Simulation summary

crystal; space group; case; functional; remark; result; expt.
CrTi2VC4; C2/m; +0.8% biaxial strain in the (100) plane; GFN1-xTB (tight binding); -; V/N 8.7 Å³ per atom; -
LuLaO₃; P3m1; -; rSCAN; doubtful: it includes the strain energy of another functional's geometry; formation energy from the elements -3.82 eV per atom; -
NiFeN; P4/mmm; +1% biaxial strain in the (001) plane; r2SCAN; -; magnetization M 0.97 Bohr magnetons per atom; -
Al₂GaAs₃; P3m1; -; PBE0@PBE; -; calculated minimum direct energy gap 2.605 eV; -
NiCoGeSi; P2₁; +3% biaxial strain in the (010) plane; r2SCAN; -; D(E) averaged from about 0.2 eV below to about 0.2 eV above EF 0.444 states/eV per atom; -
As; -; atomically thin sheet, +1% uniaxial strain in its plane, at right angles to a shortest lattice vector; revTPSS; -; conduction-band effective mass 0.39 m0; -
cubic SrTiO3; Pm-3m; +2% uniaxial strain along [001]; B3LYP; -; calculated minimum direct energy gap 3.870 eV; unstrained SrTiO3 (cubic perovskite, Pm-3m): smallest direct gap = 3.75 eV
Ni₂Co₂GeSi₃; Pm; +2.4% biaxial strain in the (001) plane; GFN1-xTB (tight binding); -; V/N 13.1 Å³ per atom; -